Computed values

We ran LAK on r2SCAN geometries on a Ga atom (bonded to 4 O; 3.76 Å from the defect) at an O vacancy (charge 0; the missing O was bonded to 2 In and 2 Zn; nearest metals Zn at 1.7 Å, In at 1.7 Å, In at 2.3 Å, Zn at 3.0 Å and Ga at 3.5 Å) in amorphous InGaZnO_x (In/Ga/Zn molar ratio 1/1/2) (remark: such values missed their lab check; a learned potential made the glass; the structure isn't a minimum in HSE06) and found that its C_Q (e²qQ/h) of ⁷¹Ga is -11.6 MHz. When a loss peak (mostly the O-H stretch of OH bonded to two Al; the lower in wavenumber of 2 such) in the infrared difference spectrum (after less before, reacting groups only, field normal to the surface, 20 cm-1 line width) of the step O-H* + SiMe3(NMe2) → O-SiMe3* + HNMe2 on hydroxyl-terminated α-Al₂O₃(0001) (15.3 μ-OH/nm²) (1.4 nm² surface cell) is calculated with r2SCAN+rVV10 (remark: such values missed their lab check in r2SCAN+rVV10; the product may have lower forms), the ω_harm is 3806 cm^-1. When a Ga atom (bonded to 4 O; 3.79 Å from the defect) at interstitial H (charge -1; as H on metal; nearest metals In at 1.8 Å, In at 2.6 Å, In at 3.2 Å, In at 3.4 Å and Ga at 3.4 Å) in amorphous In-Ga-Zn oxide (In:Ga:Zn = 1:2:1) is calculated with r2SCAN (remark: such values missed their lab check; a learned potential made the glass; usually not the lowest form at this charge; the sign means little, as η is near 1), the C_Q (e²qQ/h) of ⁷¹Ga is 6.0 MHz and the η (EFG) is 0.99. We ran PBEsol + a Boltzmann size-effect model on tetragonal PSn (orientation-averaged, single crystal, diffuse surface scattering (p = 0)) (remark: not checked against measurements; its bulk resistivity comes from a calculation that missed its lab check) and found that its film resistivity ρ at t = 5 nm, T = 295 K is 33.7 μΩ·cm, its film resistivity ρ at t = 10 nm, T = 295 K is 23.8 μΩ·cm, its film resistivity ρ at t = 20 nm, T = 295 K is 18.4 μΩ·cm and its film resistivity ρ at t = 50 nm, T = 295 K is 15.0 μΩ·cm. When an O atom (bonded to 3 In and 1 Zn; 2.91 Å from the defect) at an O vacancy holding one H (charge +1; as H on metal; the missing O was bonded to 4 In; nearest metals In at 2.2 Å, In at 2.3 Å, In at 2.5 Å, In at 2.7 Å and Zn at 2.9 Å) in amorphous indium zinc oxide with an atomic In:Zn ratio of 5:1 is calculated with r2SCAN (remark: such values missed their lab check; a learned potential made the glass), the NQCC C_Q for ¹⁷O is 5.11 MHz and the η (EFG) is 0.21. We ran DD-PBE0 on r2SCAN geometries on interstitial Zn in amorphous In₂O₃ (defect charge +2, ensemble average over cells) (remark: not checked against measurements; a learned potential made the glass; a lower path may be missing) and found that its migration energy barrier to a distance of 10 Å, referenced to the lowest site is 1.93 eV. When the reaction ZrCl2* + F* + SiCl4(g) → ZrCl3* + SiFCl3(g) at the added Zr atom (originally bonded to 6 F) on β-ZrF₄(100) with one added ZrF₄ unit (1.54 nm² supercell) is calculated with r2SCAN+rVV10 (remark: not checked against measurements), the reaction energy of ligand uptake is -0.25 eV. When the Si self-interstitial (Siᵢ) in 4H-CSi (total magnetization (μB): 0 for q = +4, 1 for q = +3, metastable minimum for q = +3) is calculated with DD-r2SCAN (remark: one charge is never the lowest (negative U); an unsure charge correction), the ΔQ (+4/+3) is 0.72 amu^½ Å and the max. atomic displacement, +4/+3 is 0.07 Å. We ran r2SCAN+rVV10 on a C atom (bonded to H and 2 C, and to Hf of the surface) of intact adsorbed acetylacetone (enol) on bare (1̄11) surface of monoclinic HfO₂ (adsorbate coverage of 0.76 per nm²) (remark: at best metastable, as a reacted form is lower) and found that its bond length d(C-H) is 1.09 Å, its length of the shortest carbon–carbon bond is 1.39 Å, its C-C bond length (max) is 1.53 Å, its interatomic distance of the C-Hf bond (adsorbate to substrate) is 2.72 Å and its height relative to the topmost heavy atom of the surface before adsorption is 1.1 Å. When tetragonal (P42/nmc) ZrO2 with Sn on 37.5% of the cation sites (stress-free, one quasi-random Zr20Sn12O64 cell) is calculated with r2SCAN+rVV10, the crystal density is 6.446 g/cm3 and the ω_eff of the polar phonons is 184 cm^-1. We ran HSE06 on r2SCAN geometries on an O atom (bonded to 2 In and 1 Ga at 1.86 to 2.18 Å) in amorphous indium gallium oxide with an atomic In:Ga ratio of 1:2 (pristine, quenched model 2) (remark: such values missed their lab check; a learned potential made the glass) and found that its NQCC C_Q for ¹⁷O is 5.58 MHz. We ran HSE06 ΔSCF on r2SCAN+rVV10 geometries on a C atom (bonded to 2 H, C and Al; C-C 1.53 Å, C-Al 1.97 Å; one of 2 alike) of intact adsorbed AlEt3 on (101)-oriented α-cristobalite SiO₂ with surface concentrations of 2.4 × 10¹⁴ OSi(CH3)3/cm² and 2.4 × 10¹⁴ OH/cm² (adsorbate coverage of 0.61 per nm²) (remark: not checked against measurements; one of several forms of this termination) and found that its C 1s chemical shift referenced to C attached to 2 H, C and Al in triethylaluminum (TEA) vapor is -1.86 eV.